crystal, space group, system, experimental value, functional, remark, result
As1 O6 Sb1 Zn1(10-13), P-31c, "terminated by half a plane of O, with SbO2, Zn, SbO2, 2 O and O beneath, from the bulk band edges", -, DFT (r2SCAN), -, EA 5.5 eV
14H-silicon carbide(11-20), -, "SiC-terminated, with SiC beneath, from the bulk band edges", SiC (phase not stated): electron affinity = 4 eV, hybrid DFT (HSE06), -, EA 3.8 eV
C16H14N2O4Pb(110), C2/c, "terminated by half a plane of H, with H beneath, from the bulk band edges", -, r²SCAN+rVV10, -, EA 2.7 eV
Hg2P2O7·2H2O, P-1, "In_Hg, 2i site at (0.26, 0.64, 0.26), in equilibrium with the host's decomposition products", -, r²SCAN with HSE06 band edges, further charges may be stable, "formation energy (charge +1, Fermi level at VBM) -1.75 eV; formation energy (charge 0, Fermi level at VBM) 1.31 eV"
Ca3N2 (calcium nitride), R-3c, "Si_N, at the chemical potential limit most favorable to the defect", -, r²SCAN with HSE06 band edges, further charges may be stable, formation energy for EF in the middle of the band gap 5.48 eV
As1 Ba1 F1 Mg1, P4/nmm, F_As, -, r²SCAN with HSE06 band edges, further charges may be stable, no-phonon line energy for electron trapping by the defect in charge state +2 1.27 eV; Franck–Condon shift for electron capture at charge +2 0.91 eV; average phonon energy for electron capture in charge state +2 17 meV; lower limit of the Huang-Rhys parameter for electron capture at q = +2 55.1; classical barrier for electron capture by multiphonon emission at a center of charge +2 0.03 eV
W3MoSe4S4, P-6m2, "(0001) surface, ending in Se over W, from the bulk band edges", -, hybrid DFT (HSE06), -, ionisation energy 5.3 eV
delafossite copper gallium oxide(11-20), R-3m, "CuGaO2-terminated, with CuGaO2 beneath, from the bulk band edges", -, DFT (r2SCAN), -, ionisation energy 4.8 eV